| crystal | space group | system | functional | density of states within about 0.2 eV of the Fermi level [states/eV per atom] |
|---|---|---|---|---|
| CoCuSi4 | R-3m | at 8 GPa | DFT-PBEsol | 0.261 |